Simulation summary

## amorphous SiO2 with 4.1 OH per nm², (2,4-dimethylpentadienyl)(ethylcyclopentadienyl)ruthenium adsorbed on a full inhibitor layer of bis(dimethylamino)dimethylsilane (bound by SiMe2(NMe2)2 + H* → SiC4H12N* + C2H7N; 2.1 per nm²), 1.45 nm² cell
rev-vdW-DF2//r2SCAN+rVV10 results
remark: not checked against measurements; one patch of a glass that a learned potential made; the slab has a lower form
molecular adsorption energy (negative if bound): -0.77 eV

## clean ruthenium (0001) surface, tricarbonyl(1,3-cyclohexadiene)ruthenium adsorbed on a full inhibitor layer of butylphosphonic acid (bound by BuPO3H2 → PC4H10O3* + ½ H2; 5.7 per nm²), less one molecule per cell,, 1.57 nm² cell
rev-vdW-DF2//r2SCAN+rVV10 results
remark: not checked against measurements; the reference layer relaxed to a lower form
molecular adsorption energy (negative if bound): -0.43 eV